Formula, Space group, Theory, Result, experiment
NaAl₅Ti₂O₁₂, "Pbam, orthorhombic", r2SCAN, shear modulus of elasticity 98.9 GPa; Young's modulus of elasticity 250 GPa; lateral contraction ratio ν 0.26; density 3.64 g cm⁻³; B 169 GPa; universal anisotropic index 0.39, "density = 3.6 g/cm³ (single crystal, X-ray density, Weissenberg X-ray diffraction)"
BaIr₂B₂, "Fddd, orthorhombic", r2SCAN, Fermi-level DOS projected onto Ba 5d orbitals (per eV per Ba atom) 0.21; Fermi-level DOS projected onto Ir 5d orbitals (per eV per Ir atom) 0.20; Fermi-level DOS projected onto B 2p orbitals (per eV per B atom) 0.18, -
Cs₂Rb₂P₂O₇, "C2/m, monoclinic", r2SCAN, effective electron mass at 12° to the [101] direction 0.42 m_0; me* along b 0.46 m_0; effective electron mass at 8° to the [101̄] direction 0.47 m_0, -
VS₂, "R3̄m, rhombohedral", r²SCAN+rVV10, local magnetic moment on V 1.04 Bohr magnetons, -
Sr₂PtAl₇, "P4̄m2, tetragonal", r2SCAN, second-order elastic constant C11 109 GPa; second-order elastic constant C12 36.3 GPa; second-order elastic constant C13 50.6 GPa; second-order elastic constant C33 122 GPa; second-order elastic constant C66 36.4 GPa, -
La₉B₃C₆Br₅, "Pmmn, orthorhombic", r2SCAN, 5d orbital population per La atom (occupied states) 1.9; La 5d-band center vs. EF (occupied states) -3.20 eV; 4f orbital population per La atom (occupied states) 0.2; La 4f-band center vs. EF (occupied states) -2.88 eV; 2p orbital population per B atom (occupied states) 2.2; 2p orbital population per C atom (occupied states) 3.1, -
Pd₂Ag₄Au₃, "C2/m, monoclinic", r2SCAN, R(450 nm) 51 %; R(550 nm) 56 %; R(633 nm) 62 %; R(650 nm) 63 %, -
MnNiRh₃, "Pnma, orthorhombic", r2SCAN, net magnetization 0.00 Bohr magnetons per atom, -